First-principles data

When a near-interface O vacancy in HfO2/SiO2/strained Si0.75Ge0.25(001) (in-plane lattice constant of Si) (0.3 Å into the Si0.75Ge0.25 from interface 1, the upper (001) face of Si0.75Ge0.25 against SiO2, total charge 0, reaction: among the atoms of Si-Si + HCl, a step that breaks Si-Si and O-H and forms Si-H and Si-H) is calculated with r²SCAN+rVV10 (remark: one path at one site in one model; a more direct path may be much lower; not checked against measurements), the ETS − E(site⁰) − E(HCl, gas) is 0.50 eV.